Computed values

PET-OMat-S (machine-learned potential) run on monoclinic Co4Fe2Ni (#12), (100) surface plane, 14.9 Å film finished: specific surface energy = 2.58 J m-2
r²SCAN+rVV10 run on AgAl3, (010) film, about 12 Å thick ({110} on the underlying cubic axes) finished: vacuum work function = 4.26 eV
LDA run on tetragonal AlInP2 (#115) (remark: doubtful: it includes the strain energy of another functional's geometry) finished: E_f = -0.41 eV/atom
GGA-PBEsol run on orthorhombic Co4Fe5Ni (#65), Mn_Fe (next to 4 Co and 4 Ni), 10% Mn finished: lattice parameter a = 3.944 Å, b-axis length = 19.76 Å, lattice constant c = 2.831 Å, average distance from the dopant site to its 8 nearest neighbors = 2.432 Å, volume change per atom = 0.518 %
GGA-PBEsol run on trigonal NiSeTe (#156), (11-20) surface plane, 9.3 Å film finished: mean NN distance = 2.364 Å, extent of the slab's atomic coordinates along the surface normal = 7.575 Å, separation of the closest pair of atoms = 2.281 Å
B3LYP run on hexagonal CuLiS (#194), (11-20) surface plane, 5.8 Å film finished: calculated band gap = 3.54 eV [expt.: CuLiS (phase not stated): optical gap 2.0 eV (indirect transition assumed, sputtered film, optical transmission and reflection)]
GGA-PBE run on α-cristobalite-like CO2 (#92), (100) surface plane, 4.1 Å film finished: VBM depth below vacuum = 8.06 eV
GGA-PBEsol run on δ′-NTi2, (001) surface plane, 4.4 Å film finished: D(E) averaged from about 0.2 eV below to about 0.2 eV above EF = 0.556 states/eV per atom
GGA-PBE run on L1₁-ordered CuPt, (10-10) surface plane, 4.7 Å film finished: mean NN distance = 2.562 Å, extent of the slab's atomic coordinates along the surface normal = 3.762 Å, separation of the closest pair of atoms = 2.508 Å
rigid-ion Morse (force field) run on ilmenite-type ZnTiO3 (R-3), (0001) surface, 13.8 Å film finished: specific surface energy = 0.98 J m-2
PET-OMAD-S (machine-learned potential) run on orthorhombic AlB8GaLu2 (#38), (010) surface plane, 4.6 Å film finished: specific surface energy = 2.43 J m-2
r²SCAN+D3(BJ) run on Sn3SSe5 (Cm), sheet, 1 layer finished: mean NN distance = 2.664 Å, vertical height h between the lowest and highest atoms = 3.198 Å, lattice parameter a = 3.796 Å, b-axis length = 19.69 Å